First-principles data

DFT (PBEsol) gives a (100) film of ZrRu2Si2 (about 8 Å thick (on the ordered crystal's own axes), with Co for the outermost Ru) a vacuum work function of 4.60 eV.
DFT (PBEsol) predicts that CuV₃Ta₂ [#166] has a cell volume per atom of 14.3 A^3/atom.
hybrid DFT (HSE06) gives the (001) Ag₄CaP₂ surface [#136] (8.2 Å thin film) a calculated bandgap of 0.00 eV.
DFT (PBEsol) predicts that Fe7Co2 [P-3m1] has a formation energy from the elements of -0.01 eV atom⁻¹.